Calculated properties

Cd2Mn3O8 (space group C2/m) by PBE+U -> max. atomic moment 2.83 Bohr magnetons, magnetization 0.68 T, energy of the lowest non-ferromagnetic order relative to the ferromagnetic state 1 meV per magnetic atom
nickel manganese fluoride (NiMnF4) (space group Cmmm, No. 65) by GGA-PBE -> max. atomic moment 4.09 Bohr magnetons, magnetization 0.47 T, energy of the lowest non-ferromagnetic order relative to the ferromagnetic state -102 meV per magnetic atom
silver fluoride (Ag3F8) (space group Cmce, No. 64) by r²SCAN (remark: the magnetic order is undecided) -> max. atomic moment 0.57 Bohr magnetons, absolute spin polarisation at the Fermi level 100 %
thallium chromium oxide (Tl3CrO4) (space group P2_1, No. 4) by r2SCAN+U (remark: the magnetic order is undecided) -> max. atomic moment 0.78 Bohr magnetons, magnetization 0.07 T, energy of the lowest non-ferromagnetic order relative to the ferromagnetic state 1 meV per magnetic atom